DFT results

* Mg substituting for Ni at the Σ5 (310)[001] symmetric tilt grain boundary in fluorite NiSi2, most stable site, one solute atom per 0.92 nm²: DFT-r2SCAN closest Mg-Ni separation at the solute atom 2.39 Å, closest Mg-Si separation at the solute atom 2.47 Å, Bader charge of solute Mg 1.59 e, atomic volume of the Mg solute (Voronoi) 15.9 Å^3